crystal & symmetry & case & theory & remark & result \\
\hline
Ta3N5 & Cmcm & Rh on Ta's site, on the 8f site with 6 N neighbours at a mean 2.09 Å & r2SCAN & this charge state isn't settled & Bader charge on Rh for defect charge state q = +6 1.27 e; Bader charge on Rh for defect charge state q = +5 1.22 e; Bader charge on Rh for defect charge state q = +4 1.15 e; Bader charge on Rh for defect charge state q = +3 1.03 e; Bader charge on Rh for defect charge state q = +2 0.90 e; Bader charge on Rh for defect charge state q = -1 1.27 e \\
AlSb & - & Rh dopant on an Al site & r²SCAN+rVV10 & this charge state isn't settled & Bader charge on Rh for defect charge state q = 0 -0.42 e; Bader charge on Rh for defect charge state q = -1 -0.46 e; Bader charge on Rh for defect charge state q = -2 -0.46 e \\
In3AlAs4 & #215 & Rh dopant on an In site, ordered alloy & r²SCAN+rVV10 & this charge state isn't settled & Bader charge on Rh for defect charge state q = 0 0.01 e; Bader charge on Rh for defect charge state q = -1 0.02 e \\